crystal & space group & theory & remark & result \\
\hline
ZnLiCsO₂ & I4̄m2 & HLE16 & doubtful & hole effective mass (harmonic mean over directions) 3.635 m₀ \\
AlGaSrS₄ & P4/nbm & DFT-PBEsol & - & hole effective mass (harmonic mean over directions) 0.871 m₀; GH 23.84 GPa; VRH Young's modulus 59.33 GPa; stiffness matrix element C11 64.02 GPa; stiffness matrix element C12 20.62 GPa \\
KRb₃Se₂ & P4̄m2 & SCAN & - & hole effective mass (harmonic mean over directions) 2.626 m₀ \\
CdK₃H₅ & I4/mcm & DFT-PBEsol & - & hole effective mass (harmonic mean over directions) 2.046 m₀; GH 12.02 GPa; VRH Young's modulus 29.17 GPa; stiffness matrix element C11 27.58 GPa; stiffness matrix element C12 8.11 GPa \\